First-principles data

## trimethylsilylated α-cristobalite SiO2(101) (2.4 OSiMe3/nm², 2.4 OH/nm²), band of the antisymmetric Si-O stretch of O bonded to two Si (one mode per cell) at the reacting site after the step O-H* + SiMe3(NMe2) → O-SiMe3* + HNMe2, 1.6 nm² cell
DFT (PBEsol) results
remark: not checked against measurements; one of several forms of this termination; the product may have lower forms
per-cell infrared absorption intensity for light polarized normal to the surface: 160 km/mol